Computed values

According to r2SCAN with HSE06 band edges, the Hᵢ defect in PbFCl-type NdSF (in the growth that favours it most) has a formation energy with Fermi level at valence band top (charge +1) of 0.10 eV.

At the r2SCAN level, iridium-193 Mössbauer spectra of Zr₄CoIr (I422, No. 97) shows a quadrupole splitting (Ir) of -2.67 mm/s, a field gradient Vzz (Ir) of -17.3 ×10²¹ V/m² and a field gradient's asymmetry (Ir) of 0.02.

At the r2SCAN with spin–orbit coupling level, YFeSi3 (Cmmm) shows a magnetic anisotropy constant of 0.032 MJ/m³ and a magnetic anisotropy energy of 0.017 meV per magnetic atom.

According to r2SCAN, Bi₂NiRuO₈ (Cmmm, No. 65) has a Curie Weiss temperature of -109 K.

At the r2SCAN level, gold-197 Mössbauer spectra of SrAu₂In₅ (Immm, No. 71) shows a quadrupole splitting (Au) of -0.90 mm/s, a field gradient Vzz (Au) of -7.85 ×10²¹ V/m² and a field gradient's asymmetry (Au) of 0.71.

According to r2SCAN, Cu₄CoGe₂S₇ (C2, No. 5) has a rms displacement at 298 K (Cu, a) of 0.116 Å, a rms displacement at 298 K (Cu, b) of 0.115 Å, a rms displacement at 298 K (Cu, c) of 0.115 Å, a rms displacement at 298 K (Co, a) of 0.094 Å, a rms displacement at 298 K (Co, b) of 0.093 Å and a rms displacement at 298 K (Co, c) of 0.093 Å.

According to r2SCAN, K₂Os(OH)₆ (P-1, No. 2) has a sizes of spin moments (with spin-orbit coupling, Os) of 0.99 μB.

According to r2SCAN with HSE06 band edges, the W_Zn defect in cation-ordered wurtzite Zn₃WN₄ (site 4b at 0.25 0.33 0.5, in equilibrium with the phases into which the crystal would decompose) has a formation energy with Fermi level at valence band top (charge +4) of -4.00 eV, a formation energy with Fermi level at valence band top (charge +3) of -2.82 eV, a formation energy with Fermi level at valence band top (charge +2) of -1.14 eV and a formation energy with Fermi level at valence band top (charge +1) of 1.13 eV.

According to r2SCAN, iridium-193 Mössbauer spectra of La₈IrIn₂ (C2/m, No. 12) has a quadrupole splitting (Ir) of 5.01 mm/s, a field gradient Vzz (Ir) of 30.1 ×10²¹ V/m² and a field gradient's asymmetry (Ir) of 0.70.

At the r2SCAN+rVV10 level, Ag₂HgSnSeS₃ (Cm, No. 8) shows a rms displacement at 298 K (Sn, a) of 0.122 Å, a rms displacement at 298 K (Sn, b) of 0.121 Å, a rms displacement at 298 K (Sn, c) of 0.127 Å, a rms displacement at 298 K (Se, a) of 0.139 Å, a rms displacement at 298 K (Se, b) of 0.253 Å and a rms displacement at 298 K (Se, c) of 0.157 Å.

According to r2SCAN with spin–orbit coupling, Cs₂CrCl₆ (P6₃mc, No. 186) has an orbital moments (spins along c, Cr) of -0.008 μB and an orbital moments (spins along a, Cr) of -0.038 μB.

At the r2SCAN level, Ca₂RhIrZn (Imm2, No. 44) shows a field gradient Vzz (Ir) of 20.6 ×10²¹ V/m², a field gradient's asymmetry (Ir) of 0.91, a quadrupole coupling size (Ir) of 406 MHz and a highest NQR line (Ir) of 230 MHz.

According to r2SCAN with spin–orbit coupling, Ti₂CrPd (P4/mmm, No. 123) has an orbital moments (spins along a, Cr) of -0.003 μB.

At the DD-RSH-CAM level, the Ti_Pb defect in PbTi₃O₇ (P2₁/m, No. 11) (remark: further charges may be stable) shows a transition level below conduction band (+2/+1) of 1.47 eV.

At the r2SCAN with HSE06 band edges level, the Al_Ti defect in Pb₃ZrTi₂O₉ (Cm, No. 8) (site 2a at 0.31 0 0.82, in the growth that favours it most) shows a formation energy with Fermi level in mid gap of 0.17 eV.

At the r2SCAN level, K2Zn2Si8O19 (C2) (at 300 K) shows a lattice thermal conductivity (a) of 1.7 W/(m K) and a lattice thermal conductivity (b) of 1.6 W/(m K).

According to r2SCAN, gold-197 Mössbauer spectra of Ca₂Au₂Zn₃ (C2/m, No. 12) has a quadrupole splitting (Au) of 1.97 mm/s, a field gradient Vzz (Au) of 18.5 ×10²¹ V/m² and a field gradient's asymmetry (Au) of 0.22.

According to r2SCAN+rVV10, Ga₂S₃(010) on AgScO₂(11-20) has a work of separation of 0.68 J/m² and an interface dipole of 2.72 eV.

At the r2SCAN level, Rb₂Na(CO₃)₂ (R-3m, No. 166) shows a mean field temperature of 142 K, a Curie Weiss temperature of 142 K, a magnon bandwidth of 648 meV, a spin wave stiffness of 135 meV Å² and an exchange stiffness of 0.33 pJ/m.

According to r2SCAN, MoIrZn₂ (P4mm, No. 99) has a field gradient Vzz (Ir) of 0.89 ×10²¹ V/m² and a field gradient's asymmetry (Ir) of 0.00.

At the r2SCAN shifted to the HSE06 gap level, Sr3Ir2O7 (P2/c) shows a refractive index at 589 nm of 1.18.

At the r2SCAN level, gold-197 Mössbauer spectra of Sc₂ZrNiAu₂Al₃ (Amm2, No. 38) shows a quadrupole splitting (Au) of 1.43 mm/s, a field gradient Vzz (Au) of 11.7 ×10²¹ V/m² and a field gradient's asymmetry (Au) of 0.99.

At the HSE06 with spin–orbit coupling level, grumiplucite (Bi₂HgS₄) (C2/m, No. 12) shows a undoped Seebeck coefficient (600 K) of -483 μV/K.

At the r2SCAN level, iridium-193 Mössbauer spectra of Ir₂ZnGe (P4/mmm, No. 123) shows a quadrupole splitting (Ir) of -0.08 mm/s, a field gradient Vzz (Ir) of -0.49 ×10²¹ V/m² and a field gradient's asymmetry (Ir) of 0.00.